Computed values

The reaction [C6H6N]* + MoO2Cl2 → Cl* + [C6H6N]MoO2Cl at a full inhibitor layer of aniline (bound by aniline → C6H6N* + ½ H2; 3.7 per nm²) on Cu (110), bare (in-plane cell area 1.08 nm²) was studied in optB88-vdW//r²SCAN+rVV10 (remark: not checked against measurements), where its overall energy change of reaction from isolated reactants to isolated products equals -0.14 eV.